Simulation summary

According to DFT-r2SCAN, PtTi₂Si₂ (P4/mbm) has an enthalpy of formation of -0.9 eV/atom.
According to DFT-PBEsol, a neutral Zn vacancy defect (Vac_{Zn}) in Al₂ZnPdSc₄ (R3̄m) (cell size N_atoms = 32) has an electronic DOS in a window of about ±0.4 eV centered on the Fermi energy of 0.754 states/eV per atom.